Within r2SCAN+rVV10, MoAlGe (space group P3₂12, no. 153) (partner: Zn(0001)) is found to have a DFT (r2SCAN+rVV10) work of adhesion to the zinc (0001) surface of 2.80 J/m^2. ε-dititanium nitride was studied in r2SCAN+rVV10, where its DFT (r2SCAN+rVV10) work of adhesion to the zinc (0001) surface equals 2.60 J/m^2 and its ratio of work of adhesion to work of cohesion for the interface with Zn(0001) (DFT, r2SCAN+rVV10) equals 2.187. Ti₆Ga₂O (space group P-3m1, no. 164) (partner: Zn(0001), face: (0 0 1)) was studied in r2SCAN+rVV10, where its DFT (r2SCAN+rVV10) work of adhesion to the zinc (0001) surface equals 2.54 J/m^2 and its ratio of work of adhesion to work of cohesion for the interface with Zn(0001) (DFT, r2SCAN+rVV10) equals 2.135. Ti₆SiC₄ (space group Cmcm, no. 63) was studied in r2SCAN+rVV10, where its DFT (r2SCAN+rVV10) work of adhesion to the zinc (0001) surface equals 2.66 J/m^2 and its ratio of work of adhesion to work of cohesion for the interface with Zn(0001) (DFT, r2SCAN+rVV10) equals 2.236. Within r2SCAN+rVV10, Cd2GeSiAs4 (space group I-4) is found to have a DFT (r2SCAN+rVV10) work of adhesion to the zinc (0001) surface of 0.76 J/m^2 and a ratio of work of adhesion to work of cohesion for the interface with Zn(0001) (DFT, r2SCAN+rVV10) of 0.639. Within r2SCAN+rVV10, CdGa₂SnAs₄ (space group I-42m, no. 121) is found to have a DFT (r2SCAN+rVV10) work of adhesion to the zinc (0001) surface of 0.77 J/m^2 and a ratio of work of adhesion to work of cohesion for the interface with Zn(0001) (DFT, r2SCAN+rVV10) of 0.644.